{"compound": "Cd2SeTe", "space_group": "P-4m2", "system": "As substituting for Se, 1 in 8", "method": "GGA-PBE", "unit-cell parameter a [Å]": 4.530, "lattice parameter c [Å]": 6.399, "average distance from the dopant site to its 4 nearest neighbors [Å]": 2.628, "atomic volume change ΔΩ/Ω0 [%]": -0.300}